DFT results

## In2GaPAs2 [Imm2]
DFT (PBE) results
formation energy: -0.26 eV per atom